Calculations on neutral La on the Y site in LaYInGa (P4mm, #99) (cell size N_atoms = 32) with DFT (LDA) yield a density of states within about 0.4 eV of the Fermi energy of 0.626 states/eV per atom.
Calculations on CaAg2 (Imma, #74) with DFT-HSE06 yield a density of states within about 0.4 eV of the Fermi energy of 0.357 states/eV per atom.
Calculations on A15 Mo3Al with r2SCAN-L yield a density of states within about 0.4 eV of the Fermi energy of 0.450 states/eV per atom.
With OFR2, we obtain for Hf substituting for La in La2Zn3Al6 (P31m) (1 in 6) a density of states within about 0.4 eV of the Fermi energy of 0.269 states/eV per atom.
With r2SCAN+SOC, we obtain for Au-site Zn in Pd2AuGa2 (P4/mbm, #127) (substituted fraction x = 1/6) (remark: doubtful) a density of states within about 0.4 eV of the Fermi energy of 0.254 states/eV per atom.
With N12, we obtain for Cu-site Ru (site 1 of 3) in Cu2C3S3 (P-1, #2) (substituted fraction x = 1/8) a density of states within about 0.4 eV of the Fermi energy of 0.280 states/eV per atom, a spin polarization ratio near the Fermi energy of -4.33 %, a M_tot per cell of 1.071 μB and a maximum spin magnetic moment on a single atom of 0.723 μB.
Calculations on a neutral Hf vacancy in Sc4HfN4 (R-3m) (36-atom cell) with r2SCAN-L yield a density of states within about 0.4 eV of the Fermi energy of 0.315 states/eV per atom.
Calculations on neutral Ti on the Mo site (site 2 of 2) in TiMo2NbSe8 (Pmm2, #25) (cell size N_atoms = 24) with DFT (LDA) yield a density of states within about 0.4 eV of the Fermi energy of 0.642 states/eV per atom.